[HSE06] Ir5Rh4 (001) surface [No. 139], t_film = 7.6 Å: E_vac − E_F = 5.53 eV
[HSE06] CoHfRuSc (110) surface [No. 216], t_film = 4.4 Å (remark: doubtful: it includes the strain energy of another functional's geometry): γ_surf = 2.19 J/m^2